Simulation summary

Q: What does r2SCAN give for substitutional Fe on the Ga site (Fe_Ga) in β-gallium sesquioxide (C2/m) (oct. Ga site, charge state 0, 2S = 5)?
A: The off-center displacement of Fe is 0.04 angstrom.

Task: estimate the r2SCAN result for substitutional Fe on the B site (Fe_B) in zinc-blende boron nitride (neutral charge state, spin magnetic moment 5 μ_B).
Answer: off-center displacement of Fe 0.00 angstrom